DFT results

Q: What does r²SCAN, with independent particles give for hexagonal W2ReC3 (No. 187)?
A: The imaginary refractive index k of the film at 365 nm is 2.56 and the film n at 365 nm is 3.95.

Task: estimate the r²SCAN with the gap of HSE06, with independent particles result for ZnSiSb2 (I-42d).
Answer: imaginary refractive index k of the film at 365 nm 2.06 and film n at 365 nm 3.96

Q: What does r²SCAN with the gap of HSE06, with independent particles give for orthorhombic Ca5Al2Sb6 (No. 55)?
A: The imaginary refractive index k of the film at 365 nm is 2.36 and the film n at 365 nm is 3.95.

Q: What does r²SCAN, with independent particles give for tetragonal Ga4Bi3As (No. 121)?
A: The imaginary refractive index k of the film at 365 nm is 2.53 and the film n at 365 nm is 3.86.

Q: What does r²SCAN, with independent particles give for hexagonal Re2Os4Ir (No. 194)?
A: The imaginary refractive index k of the film at 365 nm is 4.31 and the film n at 365 nm is 4.03.

Task: estimate the r²SCAN+U, with independent particles result for Nb7V2O10 (P4/mmm).
Answer: imaginary refractive index k of the film at 365 nm 1.93 and film n at 365 nm 2.32

Q: What does r²SCAN, with independent particles give for tetragonal LaW2Al4 (No. 139)?
A: The imaginary refractive index k of the film at 365 nm is 2.51 and the film n at 365 nm is 2.48.

Task: estimate the r²SCAN, with independent particles result for PrNi2B2C (I4/mmm).
Answer: imaginary refractive index k of the film at 365 nm 2.30 and film n at 365 nm 1.84

Q: What does r²SCAN, with independent particles give for Y3Zn2Al2Si4As (R3m)?
A: The imaginary refractive index k of the film at 365 nm is 2.73 and the film n at 365 nm is 3.21.

Q: What does r²SCAN+U with the gap of HSE06, with independent particles give for monoclinic Ag2CuO4 (No. 14)?
A: The imaginary refractive index k of the film at 365 nm is 2.25 and the film n at 365 nm is 3.18.

Task: estimate the r²SCAN, with independent particles result for cubic NiAsTe (No. 198).
Answer: imaginary refractive index k of the film at 365 nm 3.41 and film n at 365 nm 2.33

Task: estimate the r²SCAN with the gap of HSE06, with independent particles result for Hf2Zr2Os2PdPtSb4 (C2).
Answer: imaginary refractive index k of the film at 365 nm 2.77 and film n at 365 nm 4.09

Task: estimate the r²SCAN+U, with independent particles result for rhombohedral FePtO2 (No. 166).
Answer: imaginary refractive index k of the film at 365 nm 2.15 and film n at 365 nm 2.16

Q: What does r²SCAN with the gap of HSE06, with independent particles give for trigonal MgHf2Co2CuSb3 (No. 156)?
A: The imaginary refractive index k of the film at 365 nm is 2.61 and the film n at 365 nm is 3.82.

Task: estimate the r²SCAN, with independent particles result for Y3ZrO (Pm-3m).
Answer: imaginary refractive index k of the film at 365 nm 2.26 and film n at 365 nm 1.66

Q: What does r²SCAN with the gap of HSE06, with independent particles give for MgHf2RhPd2Sb3 (P3m1)?
A: The imaginary refractive index k of the film at 365 nm is 2.49 and the film n at 365 nm is 3.68.